Formula & System & Functional & Remark & avg. effective CN of Ce & Mean Ce bond distance [Å] & Mean Ce Bader charge [e] & Mean bond-vector change far from the dopant atoms [Å] \\
\hline
Pca2_1 Hf0.5Zr0.5O2 (100) slab in vacuum (6 cation layers) & polar axis c, Hf and Zr in alternate planes, 1×2 cell, bare, doped with 1 Ce for Hf per 51 Å² cell, dopants in the middle layers & r²SCAN+rVV10 & not checked against measurements & 6.7 & 2.261 & 2.39 & 0.02 \\